Simulation summary

Within r2SCAN+U, monoclinic IrCuSrO5 [C2/c, no. 15] is found to have a V_zz(Ir) of 12.3 ×10²¹ V/m², a η_Q(Ir) of 0.37, an Ir NQCC (absolute value) of 243 MHz and a highest nuclear quadrupole resonance frequency of iridium of 124 MHz. Within r2SCAN+rVV10, rhombohedral ZrHgRb2Cl6 [R-3, no. 148] is found to have a V_zz(Hg) of 8.42 ×10²¹ V/m² and a η_Q(Hg) of 0.00.